Calculated properties

With transition-state theory on r2SCAN-D4//PBE0-D3(BJ), we obtain for the gas-phase reaction Co(acac)(CO)2 + H2 → CoH(CO)2 + Hacac (acac: acetylacetonato) (remark: not checked against measurements; the saddle lies below the separated products; a ground state's spin is unsure; oxidative addition wasn't searched) a log10 of the effective first-order rate constant in s⁻¹ for 100 Pa of coreactant at 200 °C of -9.1, a log10 of the effective first-order rate constant in s⁻¹ for 100 Pa of coreactant at 300 °C of -5.6 and a log10 of the effective first-order rate constant in s⁻¹ for 100 Pa of coreactant at 400 °C of -3.2.